Calculated properties

1. Hf(NEtMe)4 adsorbed on α-quartz SiO2(0001) with 9.7 geminal silanols per nm², coverage 0.70 per nm², reacted: HfC12H33N4 (with H from the surface, on O), 1 C-H bond opened and 1 N-H bond formed: r2SCAN+rVV10 (remark: this method missed its lab check; other products may be lower) reactive adsorption energy from the gas (negative if exothermic) -2.04 eV
2. CH2 on OH/H-terminated Si(100)-(2×1), one of each per dimer, with the OH groups all on one side of the dimer row, coverage 0.85 per nm², reacted: its C on 2 Si, inserted into a surface bond, and in the surface 1 Si-Si bond opened: rev-vdW-DF2//r2SCAN+rVV10 (remark: not checked against measurements; other products may be lower) reactive adsorption energy from the gas (negative if exothermic) -4.99 eV